First-principles data

PBEsol on r²SCAN+rVV10 geometries predicts that a vacuum-separated Hf0.5Zr0.5O2 (110) slab containing 6 cation planes and constructed from the tetragonal structure (space group P42/nmc) (indexed on a 3.6 × 3.6 × 5.2 Å cell, Hf and Zr in alternate planes, with 2 HCl taken up on each face per 26 Å² cell) (remark: not checked against measurements; it may have no barrier to the lower form; only metastable) has a surface energy (mean of both faces, relative to the crystal and free HCl at 0 K) of 0.0 J/m2, an energy relative to the bulk monoclinic (P21/c) phase and free HCl at 0 K of 99.2 meV per cation and an energy change from the bare film (per HCl taken up, negative if favorable) of -1.547 eV.
r²SCAN+rVV10 gives a substrate-free ZrO2 film 5 cation layers thick, cut parallel to the (111) plane of the monoclinic P21/c crystal (with 1 × (O replaced by 2 F) on each face per 49 Å² cell) (remark: not checked against measurements) a surface energy (mean of both faces, relative to the crystal and free HF and H2O at 0 K) of 0.8 J/m2, an energy relative to the bulk monoclinic (P21/c) phase and free HF and H2O at 0 K of 239.5 meV per cation, an energy change from the bare film (per O replaced by 2 F, taking up HF and giving off H2O, negative if favorable) of -2.429 eV, a magnitude of the difference between its faces' vacuum levels of 0.00 eV and a change in ionisation energy from the bare film (from the bulk band edge, mean of both faces) of 0.72 eV.
LDA on r²SCAN+rVV10 geometries predicts that a vacuum-separated HfO2 (100) slab containing 8 cation planes and constructed from the tetragonal structure (space group P42/nmc) (indexed on a 3.6 × 3.6 × 5.2 Å cell, with 3 H2O taken up on each face per 37 Å² cell) (remark: the same calculation in r2SCAN+rVV10 missed its lab check; it may have no barrier to the lower form; only metastable) has a surface energy (mean of both faces, relative to the crystal and free H2O at 0 K) of -0.5 J/m2.